When BaOs2O6 [No. 83] is calculated with r2SCAN meta-GGA, the ΔHf is -1.64 eV per atom. We ran r2SCAN meta-GGA on Cr3Ni3Pd [No. 65] and found that its ΔHf is -0.01 eV per atom. When Mn3CoAlGe [P4mm] is calculated with r2SCAN meta-GGA, the ΔHf is -0.18 eV per atom. When OsSe6 [No. 15] is calculated with r2SCAN+rVV10, the ΔHf is -0.03 eV per atom.